Q: What does PBE give for VYO₂Se₂ in P4̄m2, No. 115 (pressurized to 1.5 GPa)?
A: The (V − V0)/V0 is -4.644 %.

Q: What does PBE give for HfTi₂SrO₆ in R32, No. 155 (pressurized to 6 GPa)?
A: The (V − V0)/V0 is -3.874 %.